Simulation summary

Within HISS, Ga2Ru3Ta in #123 (remark: without LO-TO splitting) is found to have a maximum zone-center phonon frequency (no LO-TO splitting) of 269 cm⁻¹. antimony trisulfide in #166 was studied in r2SCAN+D3(BJ) (remark: without LO-TO splitting), where its maximum zone-center phonon frequency (no LO-TO splitting) equals 293 cm⁻¹.